{"formula": "TaSe2F", "sg": "Imma, no. 74", "xc": "r2SCAN", "electronic DOS in a window of about ±0.2 eV centered on the Fermi energy [states/eV per atom]": 0.187}
{"formula": "TaTi3Si2Ge2", "sg": "Pm, no. 6", "xc": "PBEsol", "electronic DOS in a window of about ±0.2 eV centered on the Fermi energy [states/eV per atom]": 0.543, "modulus of rigidity (Hill average) [GPa]": 81.13, "Young's modulus E in the Hill approximation [GPa]": 207.8, "ν_H": 0.281, "isotropic aggregate V_P [km s⁻¹]": 6.084, "S-wave velocity of the polycrystalline material [km s⁻¹]": 3.358}
{"formula": "Cu-Au-In compound Cu5AuIn2", "sg": "I4/mmm, no. 139", "case": "on the lattice of Pd5AuIn2", "xc": "PBEsol", "electronic DOS in a window of about ±0.2 eV centered on the Fermi energy [states/eV per atom]": 0.322}
{"formula": "Ru-Cu-Zn-Cd compound Ru2Cu2Zn3Cd", "sg": "Fmmm, no. 69", "xc": "vdW-DF3-opt1", "electronic DOS in a window of about ±0.2 eV centered on the Fermi energy [states/eV per atom]": 0.426}